Simulation summary

A Zn atom (bonded to 4 O; 3.37 Å from the defect) at an O vacancy (charge 0; the missing O was bonded to 1 In and 2 Ga; nearest metals Ga at 1.6 Å, Ga at 1.8 Å, In at 2.3 Å, Zn at 2.9 Å and Zn at 3.0 Å) in amorphous InGaZnO₄ (a-InGaZnO₄) was studied in LAK on r²SCAN geometries (remark: such values missed their lab check; a learned potential made the glass; the sign means little, as η is near 1), where its QCC C_Q for Zn-67 equals -30.5 MHz.